DFT results

Compound  Functional  Shortest interatomic distance to Ru at the equilibrium adsorption site (lowest in energy) [Å]  Height above the topmost atom of the clean surface at the most stable adsorption site [Å]  QTAIM (Bader) charge at the minimum-energy site [e]  Hirshfeld spin moment (absolute value) of the adsorbed atom at its global-minimum adsorption site [μ_B]
Mg monomer on Ru(0001)  r2SCAN+rVV10  2.66  2.12  1.23  0.00